According to r2SCAN, TiV5Au2 [P-4m2] has a Fermi-level density of states g(E_F) in the presence of SOC of 0.91 per eV per atom.
According to r2SCAN, SrAu4In [F-43m] has a Fermi-level density of states g(E_F) in the presence of SOC of 0.52 per eV per atom.